First-principles data

Formula & Symmetry & Case & Method & Result \\
\hline
Sr6N2PSb & P4/mmm & - & PET-OMat-S (machine-learned potential) & volume 27.4 Å^3/atom \\
strontium oxide SrO & P6$_{3}$/mmc, no. 194 & input structure in space group P63/mmc & TPSS & energy relative to the rock-salt phase 65.41 meV per atom \\